Computed values

BaSCl (C2/m) / r2SCAN / enthalpy of formation -2.21 eV atom⁻¹
intermetallic MnCo7 (P-6m2) / MACE-MPA-0 (machine-learned potential) (remark: without LO-TO splitting) / highest optical phonon frequency at Γ 231 cm^-1
La2NiSb (Pnma), -1% uniaxial strain along [001] / r2SCAN / near-Fermi-level density of states (DOS, window half-width ≈ 0.4 eV) 0.727 states/eV per atom / total energy per atom referenced to zero strain 0.373 meV per atom / uniaxial normal stress (compression negative) -0.494 GPa
magnesium silver gold oxide (Mg2AgAuO4) (Cmmm) / MACE-MPA-0 (machine-learned potential) / volume per atom 12.3 Å^3/atom
In4AlP3As2 (I-4m2) / r2SCAN / CBM effective mass 0.08 m₀
L12 Fe3Pt (Pm-3m), +1% biaxial strain in the (111) plane / HSE06 / net magnetization 2.43 μB per atom; vs experimental value: unstrained Fe3Pt (Cu3Au (L1_2) type, ordered, Pm-3m): saturation moment per atom 2.2 μB (extrapolated to 0 K, magnetization)
Pb4PSbBr2 (P2/m) / r2SCAN / average P-site bond length (6 nearest neighbors) 2.945 angstrom
As4SeS2 (R-3m) / rVV10 / volume per atom 22.5 Å^3/atom